DFT results

[harmonic transition-state theory on r2SCAN+rVV10//rev-vdW-DF2] reaction Zr(MeCp)2* → Zr(cyclo[C(CH3)CHCCHCH])(MeCp)* + H* on Al-terminated D023-ZrAl3(110) (remark: the same calculation in rev-vdW-DF2 missed its lab check on barriers; an adsorbate's ring lies on the surface, and has nearly left its metal; the barrier may be too low, as DFT didn't follow the whole path): log10(k_rev/s⁻¹) at 300 °C, per site at unit coverages = 3.1
[ωB97X-D3(BJ)] the gas-phase ligand exchange MoOCl3 + SiH2Cl2 → MoH(O)Cl2 + SiHCl3: activation entropy at 298 K and 1 bar relative to the separated reactants on the doublet surface = -190.8 J/(mol K), ZPE contribution to ΔH‡ relative to the separated reactants on the doublet surface = 5.6 kJ/mol
[LAK on r2SCAN geometries] amorphous ternary oxide containing indium and zinc in a mole ratio of 2 to 1, O atom (bonded to 3 In and 1 Zn at 2.01 to 2.22 Å), defect-free, quenched sample 5 (remark: such values missed their lab check; a learned potential made the glass; the sign means little, as η is near 1): ¹⁷O NMR quadrupolar coupling parameter C_Q = -1.70 MHz
[HSE06] α-alumina [R3̄c, #167], Mn dopant on an Al site (Mn_{Al}), charge 0, spin 2, about C1 symmetry, nucleus: O with 3 Al at 1.83 to 1.96 Å and 1 Mn at 2.08 Å, 2.08 Å from the atom with the most spin: ¹⁷O A-tensor eigenvalue of smallest magnitude = -7.99 MHz, intermediate-magnitude principal value of the ¹⁷O hyperfine tensor = -8.55 MHz, ¹⁷O A-tensor eigenvalue of largest magnitude = -14.0 MHz, core correction A_1c to the ¹⁷O Fermi-contact hyperfine coupling = 1.36 MHz
[PBE0-D3(BJ)//ωB97X-D3(BJ)] exchange reaction Ga(CH₃)₃(g) + SiCl(CH₃)₃(g) → Ga(CH₃)₂Cl(g) + Si(CH₃)₄(g) (remark: not checked against measurements): H(products) − H(reactants) at 298 K = -39.0 kJ/mol
[DD-r2SCAN] monoclinic ZrO2 [P21/c], Sr on Zr's site, net spin 1 μB at charge -1 and 0 μB at charge -2 (remark: one charge is never the lowest (negative U)): transition level ε(-/2-) measured from the VBM = 1.46 eV, transition level ε(-/2-) measured down from the CBM = 4.55 eV
[HSE06] quartz (silica) [P3₂21, #154], C-P pair (C_{O}–P_{Si}), in its lowest form at each charge (remark: the supercell may bias an open shell's anisotropy; not checked against measurements): ε(+1/0) − E_VBM at ΔV/V = -1.5% (hydrostatic) = 3.238 eV, ε(+1/0) − E_VBM at ΔV/V = +1.5% (hydrostatic) = 3.234 eV, Fermi level above E_V at which the stable charge state changes between +1 and 0, with -2% biaxial strain in the (001) plane = 3.258 eV, Fermi level above E_V at which the stable charge state changes between +1 and 0, with +2% biaxial strain in the (001) plane = 3.203 eV, thermodynamic transition level (+1/0) relative to the valence band maximum, uniaxial stress along [100] giving -1% strain, energetically preferred orientation = 3.237 eV, thermodynamic transition level (+1/0) relative to the valence band maximum, uniaxial stress along [100] giving +1% strain, energetically preferred orientation = 3.224 eV
[optB86b-vdW on r2SCAN geometries] diniobium nitride (Nb₂N) [P3̄1m, #162], vacancy-assisted Li migration, on Nb's site, paired with a vacancy of Nb (remark: the same calculation in r2SCAN missed its lab check): activation energy of diffusion at a fixed vacancy concentration = 2.72 eV
[LAK on r2SCAN+rVV10 geometries] 2H-WS₂ (space group P63/mmc) with Os replacing 4.17% of the W atoms (7.7×10²⁰ cm⁻³), bulk layered crystal, periodic array of neutral dopants, at the undoped r2SCAN+rVV10 lattice, site symmetry mm2, no spin-orbit coupling (remark: not checked against measurements; the valence band edge is ill-defined): center of gravity of the osmium d level in the conduction band referenced to the valence band maximum = 1.39 eV, lower edge of the resonant Os d level in the CB with respect to the VBM = 1.11 eV, maximum energy of the Os d band within the conduction band (VBM = 0) = 1.57 eV, degree of filling of the Os d-derived band lying in the conduction band = 0.0 %, degree of localisation on Os of the Os d level in the conduction band = 35 %
[r2SCAN+rVV10] SiF₄ on clean Pd(111), coverage 0.95 per nm², intact (remark: this method missed its lab check): energy of adsorption, negative when adsorption is favorable = -0.38 eV
[r2SCAN+rVV10//rev-vdW-DF2] elementary step AlCl₃* → AlCl₂* + Cl* on NiAl(110) (Al/Ni termination, CH₂CHCH₂ precoverage 3.2 nm⁻²), 0.94 nm² cell (remark: the same calculation in rev-vdW-DF2 missed its lab check on clean surfaces' barriers; the surface itself rearranges; any barrier to entering the layer is left out): transition-state energy relative to the gas-phase reactant = -1.55 eV
[PBE0-D3(BJ)/SMD//B3LYP-D4] the aqueous cleavage of the Hf-N bond of Hf(OH)3-NHHf(OH)3 (a cluster model of the oxidised surface of a nitride of Hf) by HF, 3 further explicit waters, etchant at 1 mol/L, a path on which the metal first binds the new group (remark: this method missed its lab check; the metal has fewer neighbors than in many solids, so may react far more easily than its film; the metal may hold too few waters; ωB97M-V's barriers on metals are below measured ones; forms with a further bridge, which can be much lower, were left out): activation free energy at 25 °C (largest rise from the reactants or any earlier minimum) = 57.3 kJ/mol, decadic logarithm of the Eyring–Polanyi rate per bond in s⁻¹ at 25 °C with etchant at 1 mol dm⁻³ = 2.7
[r2SCAN+rVV10 on rev-vdW-DF2 geometries] bare Ta(110) substrate, ordered monolayer of the carboxylic acid C12H22O2 (R-COOH → RCOO* + ½ H2, R = undec-10-enyl), 4.35 molecules per nm², 1 per cell (remark: this kind of calculation missed its lab check; such changes were mostly too negative; a carboxylate has bent over, and binds through its carbon too): Φ_coated − Φ_uncoated = -1.43 eV
[DD-PBE0 on r2SCAN+rVV10 geometries] (110) MgO/ZnO superlattice in the rock-salt structure, 2 and 1 cation planes in turn, stress-free, space group Immm (remark: not checked against measurements): computed energy gap = 5.74 eV
[LAK on r2SCAN geometries] GaAs (F-43m) at 6.25% Hg occupancy of the Ga site (1.4×10²¹ Hg atoms per cm³), periodic array of neutral dopants, at the undoped r2SCAN lattice, no spin-orbit coupling (remark: the same calculation in HSE06 missed its lab check; the mass is rough, as the band is strongly mixed): hole Drude effective mass = 0.470 m₀, unscreened Drude plasma energy = 2.01 eV
[optB88-vdW//rev-vdW-DF2] dissociation of AlH₂(hfac)* into AlH₂* and hfac* on Cu(111), hfac: hexafluoroacetylacetonate (remark: the same calculation in rev-vdW-DF2 missed its lab check; DFT didn't follow the whole path; the top lies below the separated reactants or products): transition-state energy relative to the gas-phase reactant = 0.29 eV